Compound & Theory & Remark & Result \\
\hline
LaScO3/LaLu0.75Y0.25O3 on Ba0.5Pb0.5HfO3(001) & a dielectric-dependent hybrid + SOC & this method failed a lab check: barrier for electrons & electron barrier from LaScO$_{3}$ into LaLu$_{0.75}$Y$_{0.25}$O$_{3}$ 0.825 eV \\
AlGaN (Al fraction 0.375)/AlGaN (Al fraction 0.125) grown on GaN(0001) & HSE06 + SOC & - & electron barrier from Al$_{0.375}$Ga$_{0.625}$N into Al$_{0.125}$Ga$_{0.875}$N -0.306 eV; calculated E$_{g}$(Al$_{0.375}$Ga$_{0.625}$N) 3.881 eV; calculated E$_{g}$(Al$_{0.125}$Ga$_{0.875}$N) 3.466 eV \\
PbZrO$_{3}$/Ba$_{0.5}$Sr$_{0.5}$Zr$_{0.75}$Sn$_{0.25}$O$_{3}$ grown on BaSnO$_{3}$(001) & a dielectric-dependent hybrid + SOC & this method failed a lab check: barrier for electrons & electron barrier from PbZrO$_{3}$ into Ba$_{0.5}$Sr$_{0.5}$Zr$_{0.75}$Sn$_{0.25}$O$_{3}$ 1.218 eV \\
β-Al1.5In0.5O3/β-Al0.25Ga1.75O3 on β-Al0.25Ga1.75O3(001) & a dielectric-dependent hybrid + SOC & - & electron barrier from β-Al$_{1.5}$In$_{0.5}$O$_{3}$ into β-Al$_{0.25}$Ga$_{1.75}$O$_{3}$ -0.565 eV; calculated E$_{g}$(β-Al$_{1.5}$In$_{0.5}$O$_{3}$) 6.126 eV; calculated E$_{g}$(β-Al$_{0.25}$Ga$_{1.75}$O$_{3}$) 5.297 eV \\
In$_{0.875}$Ga$_{0.125}$As$_{0.875}$P$_{0.125}$/In$_{0.625}$Al$_{0.375}$As$_{0.75}$P$_{0.25}$ grown on InP(001) & HSE06 + SOC & - & electron barrier from In$_{0.875}$Ga$_{0.125}$As$_{0.875}$P$_{0.125}$ into In$_{0.625}$Al$_{0.375}$As$_{0.75}$P$_{0.25}$ 0.560 eV; hole barrier from In$_{0.875}$Ga$_{0.125}$As$_{0.875}$P$_{0.125}$ into In$_{0.625}$Al$_{0.375}$As$_{0.75}$P$_{0.25}$ 0.324 eV; calculated E$_{g}$(In$_{0.875}$Ga$_{0.125}$As$_{0.875}$P$_{0.125}$) 0.485 eV; calculated E$_{g}$(In$_{0.625}$Al$_{0.375}$As$_{0.75}$P$_{0.25}$) 1.369 eV \\
AlGaSb (Al fraction 0.3125)/AlGaSb (Al fraction 0.75) grown on InAs(001) & HSE06 + SOC & - & electron barrier from Al$_{0.3125}$Ga$_{0.6875}$Sb into Al$_{0.75}$Ga$_{0.25}$Sb 0.122 eV; hole barrier from Al$_{0.3125}$Ga$_{0.6875}$Sb into Al$_{0.75}$Ga$_{0.25}$Sb 0.195 eV; calculated E$_{g}$(Al$_{0.3125}$Ga$_{0.6875}$Sb) 0.996 eV; calculated E$_{g}$(Al$_{0.75}$Ga$_{0.25}$Sb) 1.313 eV \\
GaAsP (P fraction 0.125)/AlGaAs (Al fraction 0.9375) grown on GaAs(001) & HSE06 + SOC & - & electron barrier from GaAs$_{0.875}$P$_{0.125}$ into Al$_{0.9375}$Ga$_{0.0625}$As 0.053 eV; hole barrier from GaAs$_{0.875}$P$_{0.125}$ into Al$_{0.9375}$Ga$_{0.0625}$As 0.514 eV; calculated E$_{g}$(GaAs$_{0.875}$P$_{0.125}$) 1.401 eV; calculated E$_{g}$(Al$_{0.9375}$Ga$_{0.0625}$As) 1.968 eV \\
Si0.8125Ge0.1875/Ge on Si0.8125Ge0.1875(001) & HSE06 + SOC & - & electron barrier from Si$_{0.8125}$Ge$_{0.1875}$ into Ge 0.365 eV; hole barrier from Si$_{0.8125}$Ge$_{0.1875}$ into Ge -0.852 eV; calculated E$_{g}$(Si$_{0.8125}$Ge$_{0.1875}$) 1.040 eV; calculated E$_{g}$(Ge) 0.553 eV \\
AlSb/InGaAs (In fraction 0.625) grown on InAs(001) & HSE06 + SOC & - & electron barrier from AlSb into In$_{0.625}$Ga$_{0.375}$As -1.318 eV; hole barrier from AlSb into In$_{0.625}$Ga$_{0.375}$As 0.096 eV; calculated E$_{g}$(AlSb) 1.419 eV; calculated E$_{g}$(In$_{0.625}$Ga$_{0.375}$As) 0.197 eV \\
InP/In$_{0.9375}$Ga$_{0.0625}$As$_{0.125}$P$_{0.875}$ grown on InP(001) & HSE06 + SOC & - & electron barrier from InP into In$_{0.9375}$Ga$_{0.0625}$As$_{0.125}$P$_{0.875}$ -0.054 eV; hole barrier from InP into In$_{0.9375}$Ga$_{0.0625}$As$_{0.125}$P$_{0.875}$ -0.085 eV; calculated E$_{g}$(InP) 1.384 eV; calculated E$_{g}$(In$_{0.9375}$Ga$_{0.0625}$As$_{0.125}$P$_{0.875}$) 1.246 eV \\
AlGaSb (Al fraction 0.625)/InAsSb (Sb fraction 0.125) grown on GaAs$_{0.125}$Sb$_{0.875}$(001) & HSE06 + SOC & - & electron barrier from Al$_{0.625}$Ga$_{0.375}$Sb into InAs$_{0.875}$Sb$_{0.125}$ -1.315 eV; hole barrier from Al$_{0.625}$Ga$_{0.375}$Sb into InAs$_{0.875}$Sb$_{0.125}$ 0.227 eV; calculated E$_{g}$(Al$_{0.625}$Ga$_{0.375}$Sb) 1.225 eV; calculated E$_{g}$(InAs$_{0.875}$Sb$_{0.125}$) 0.137 eV \\
In$_{0.125}$Al$_{0.875}$As$_{0.5}$P$_{0.5}$/InAlP (In fraction 0.5) grown on GaAs(001) & HSE06 + SOC & - & electron barrier from In$_{0.125}$Al$_{0.875}$As$_{0.5}$P$_{0.5}$ into In$_{0.5}$Al$_{0.5}$P 0.137 eV; hole barrier from In$_{0.125}$Al$_{0.875}$As$_{0.5}$P$_{0.5}$ into In$_{0.5}$Al$_{0.5}$P 0.109 eV; calculated E$_{g}$(In$_{0.125}$Al$_{0.875}$As$_{0.5}$P$_{0.5}$) 1.953 eV; calculated E$_{g}$(In$_{0.5}$Al$_{0.5}$P) 2.199 eV \\
In$_{0.3125}$Al$_{0.0625}$Ga$_{0.625}$As$_{0.625}$P$_{0.375}$/GaAs$_{0.1875}$P$_{0.625}$Sb$_{0.1875}$ grown on GaAs(001) & HSE06 + SOC & - & electron barrier from In$_{0.3125}$Al$_{0.0625}$Ga$_{0.625}$As$_{0.625}$P$_{0.375}$ into GaAs$_{0.1875}$P$_{0.625}$Sb$_{0.1875}$ 0.299 eV; hole barrier from In$_{0.3125}$Al$_{0.0625}$Ga$_{0.625}$As$_{0.625}$P$_{0.375}$ into GaAs$_{0.1875}$P$_{0.625}$Sb$_{0.1875}$ -0.110 eV; calculated E$_{g}$(In$_{0.3125}$Al$_{0.0625}$Ga$_{0.625}$As$_{0.625}$P$_{0.375}$) 1.402 eV; calculated E$_{g}$(GaAs$_{0.1875}$P$_{0.625}$Sb$_{0.1875}$) 1.591 eV \\
Si/Si$_{0.78125}$Ge$_{0.1875}$Sn$_{0.03125}$ grown on Si(110) & HSE06 + SOC & - & electron barrier from Si into Si$_{0.78125}$Ge$_{0.1875}$Sn$_{0.03125}$ 0.004 eV; hole barrier from Si into Si$_{0.78125}$Ge$_{0.1875}$Sn$_{0.03125}$ -0.338 eV; calculated E$_{g}$(Si) 1.123 eV; calculated E$_{g}$(Si$_{0.78125}$Ge$_{0.1875}$Sn$_{0.03125}$) 0.789 eV \\
GaSb/In0.4375Ga0.5625Sb on Al0.5Ga0.5Sb(001) & HSE06 + SOC & - & electron barrier from GaSb into In$_{0.4375}$Ga$_{0.5625}$Sb -0.115 eV; hole barrier from GaSb into In$_{0.4375}$Ga$_{0.5625}$Sb -0.105 eV; calculated E$_{g}$(GaSb) 0.533 eV; calculated E$_{g}$(In$_{0.4375}$Ga$_{0.5625}$Sb) 0.313 eV \\
GaSb/In$_{0.0625}$Al$_{0.625}$Ga$_{0.3125}$Sb grown on GaSb(001) & HSE06 + SOC & - & electron barrier from GaSb into In$_{0.0625}$Al$_{0.625}$Ga$_{0.3125}$Sb 0.438 eV; hole barrier from GaSb into In$_{0.0625}$Al$_{0.625}$Ga$_{0.3125}$Sb 0.248 eV; calculated E$_{g}$(GaSb) 0.589 eV; calculated E$_{g}$(In$_{0.0625}$Al$_{0.625}$Ga$_{0.3125}$Sb) 1.276 eV \\
Ca$_{0.5}$Pb$_{0.5}$Hf$_{0.25}$Ti$_{0.75}$O$_{3}$/YScO$_{3}$ grown on SrTiO$_{3}$(001) & a dielectric-dependent hybrid + SOC & this method failed a lab check: barrier for electrons & electron barrier from Ca$_{0.5}$Pb$_{0.5}$Hf$_{0.25}$Ti$_{0.75}$O$_{3}$ into YScO$_{3}$ 3.116 eV \\
InSb/InAs0.25Sb0.75 on InAs0.25Sb0.75(001) & HSE06 + SOC & a layer has next to no gap & electron barrier from InSb into InAs$_{0.25}$Sb$_{0.75}$ -0.317 eV; hole barrier from InSb into InAs$_{0.25}$Sb$_{0.75}$ 0.160 eV; calculated E$_{g}$(InSb) 0.106 eV; calculated E$_{g}$(InAs$_{0.25}$Sb$_{0.75}$) -0.051 eV \\
AlGaN (Al fraction 0.25)/InGaN (In fraction 0.0625) grown on ZnO(10−10) & HSE06 + SOC & - & electron barrier from Al$_{0.25}$Ga$_{0.75}$N into In$_{0.0625}$Ga$_{0.9375}$N -0.375 eV; calculated E$_{g}$(Al$_{0.25}$Ga$_{0.75}$N) 3.433 eV; calculated E$_{g}$(In$_{0.0625}$Ga$_{0.9375}$N) 2.889 eV \\
Ge/Hg$_{0.0625}$Zn$_{0.75}$Mg$_{0.1875}$Se grown on Ge(110) & HSE06 + SOC & this method failed a lab check: barrier for electrons & electron barrier from Ge into Hg$_{0.0625}$Zn$_{0.75}$Mg$_{0.1875}$Se 0.005 eV \\
InGaP (In fraction 0.4375)/AlAs grown on GaAs(110) & HSE06 + SOC & - & electron barrier from In$_{0.4375}$Ga$_{0.5625}$P into AlAs -0.057 eV; hole barrier from In$_{0.4375}$Ga$_{0.5625}$P into AlAs 0.085 eV; calculated E$_{g}$(In$_{0.4375}$Ga$_{0.5625}$P) 1.942 eV; calculated E$_{g}$(AlAs) 1.969 eV \\
HgCdTe (Hg fraction 0.4375)/CdTe grown on CdTe(001) & HSE06 + SOC & - & electron barrier from Hg$_{0.4375}$Cd$_{0.5625}$Te into CdTe 0.526 eV; hole barrier from Hg$_{0.4375}$Cd$_{0.5625}$Te into CdTe 0.225 eV; calculated E$_{g}$(Hg$_{0.4375}$Cd$_{0.5625}$Te) 0.516 eV; calculated E$_{g}$(CdTe) 1.266 eV \\
BaHf$_{0.75}$Sn$_{0.25}$O$_{3}$/LaInO$_{3}$ grown on LaInO$_{3}$(001) & a dielectric-dependent hybrid + SOC & this method failed a lab check: barrier for electrons & electron barrier from BaHf$_{0.75}$Sn$_{0.25}$O$_{3}$ into LaInO$_{3}$ -0.846 eV \\
Ge/Zn$_{0.6875}$Cd$_{0.3125}$S$_{0.875}$Te$_{0.125}$ grown on Ge(110) & HSE06 + SOC & this method failed a lab check: barrier for electrons & electron barrier from Ge into Zn$_{0.6875}$Cd$_{0.3125}$S$_{0.875}$Te$_{0.125}$ -0.122 eV \\